According to DFT (r2SCAN), SrIrGe (strontium iridium germanide) in P$\bar{6}$m2, #187 has a distance between the nearest iridium and germanium atoms of 2.41 Å and a distance between the nearest strontium and iridium atoms of 3.37 Å. According to DFT (r2SCAN), the Mössbauer hyperfine parameters of 193Ir in Sc$_2$HfIr$_5$B$_2$ (scandium hafnium iridium boride) in P4/mbm, #127 has a mean isomer shift δ with respect to metallic iridium of 0.29 mm/s. At the DFT (r2SCAN) level, Ti$_4$Fe$_2$O (titanium iron oxide) in Fd$\bar{3}$m, #227 shows an intraband plasma frequency of 1.49 eV, a Fermi velocity v$_F$ (rms) of 1.84 ×10⁵ m/s, a bulk resistivity × electron mean free path of 44.1 ×10⁻¹⁶ Ω m² and a spin polarisation of the current of 8 %. At the DFT (r2SCAN) level, the V-Co-Ga compound V$_3$Co$_4$Ga in P4/mmm, #123 shows a reflectance at a wavelength of 450 nm of 58 %, a reflectance at a wavelength of 550 nm of 59 %, a reflectance at a wavelength of 633 nm of 59 % and a reflectance at a wavelength of 650 nm of 58 %. According to DFT (r2SCAN), Na3PoF in Pm-3m has a splitting of the top two valence bands of 1.08 eV. At the r²SCAN+rVV10 level, AgBiSe$_2$ (silver bismuth selenide) in P$\bar{3}$m1, #164 shows an average QTAIM charge of Ag of 0.40 e, an average QTAIM charge of Bi of 1.09 e and an average QTAIM charge of Se of -0.74 e. At the DFT (r2SCAN) level, RbY(SeO$_3$)$_2$ in Pnma, #62 shows a number of electrons in occupied 2p states per O atom of 4.9 and a band center ε_2p − E$_{VBM}$ of occupied O states of -2.42 eV. According to DFT (r2SCAN), the Cr-Pd-Sn compound CrPd$_{14}$Sn in P4/mmm, #123 has a saturation magnetic polarisation J$_s$ of 0.14 T and a DOS spin polarization at E$_F$ of 29 %. According to r²SCAN+rVV10, BaYAuTe$_3$ (barium yttrium gold telluride) in C2/m, #12 has an electric field gradient V$_{zz}$ at Ba of -4.95 ×10²¹ V/m², an asymmetry parameter η of the Ba EFG tensor of 0.72, a size of the Ba NMR quadrupolar coupling C$_Q$ of 28.3 MHz, a highest pure quadrupole resonance frequency of barium of 15.3 MHz, an electric field gradient V$_{zz}$ at Y of 2.49 ×10²¹ V/m² and an asymmetry parameter η of the Y EFG tensor of 0.32. At the r²SCAN+rVV10 level, Cs$_3$Zr$_2$P$_5$S$_{18}$ in Cc, #9 shows an electron effective mass m* of 2.50 m_e. At the r²SCAN+U level, SrMoF5 in C2/c shows a largest spin magnetic moment in an atom-centered sphere of 1.70 μB, an average spin splitting in the highest 1 eV of occupied states of 0.015 eV, an average spin splitting within 1 eV above the conduction band minimum of 0.014 eV and an energy change from the most favourable altermagnetic order to the most favourable competing order of 0.0 meV per magnetic atom. According to r²SCAN+rVV10, RbZnNpTe$_3$ (rubidium zinc neptunium telluride) in Cmcm, #63 has a 300 K effective density of valence-band states N$_V$ of 2.7e+19 cm⁻³, an E(VB) − E(VB−1) in the spin channel of the valence-band maximum of 0.00 eV and an energy distance to the opposite-spin VBM of 1.05 eV.